Task: estimate the r²SCAN+rVV10 result for the reaction C2H3O2* + NH3 → AcOH + NH2* at a full inhibitor layer of acetic acid (bound by AcOH + OH* → C2H3O2* + H2O; 0.7 per nm²) on SiOCH, modeled as methylated amorphous SiO2 with 2.8 Si-CH3 and 1.4 OH per nm² (1.45 nm² cell) (remark: one patch of a glass that a learned potential made; the slab may have a lower form).
Answer: H-O distance at the transition state (a bond that the reaction forms) 1.18 Å, N-Si distance at the transition state (a bond that the reaction forms) 1.81 Å, N-H distance at the transition state (a bond that the reaction breaks) 1.32 Å, O-Si distance at the transition state (a bond that the reaction breaks) 2.10 Å, lower bound on the transition state's imaginary frequency 540 cm-1 and zero-point correction to the transition-state energy (relative to the separated reactants) 0.02 eV

Task: estimate the r²SCAN+rVV10 result for the reaction Hthd → thd* + H* (by O-H scission; Hthd = 2,2,6,6-tetramethyl-3,5-heptanedione (enol)) on a-Al2O3 with a surface OH coverage of 7.2 per nm² (2.22 nm² cell) (remark: one patch of a glass that a learned potential made; the slab has a lower form).
Answer: H-O distance at the transition state (a bond that the reaction forms) 1.22 Å, O-Al distance at the transition state (a bond that the reaction forms) 2.02 Å, O-H distance at the transition state (a bond that the reaction breaks) 1.17 Å and lower bound on the transition state's imaginary frequency 158 cm-1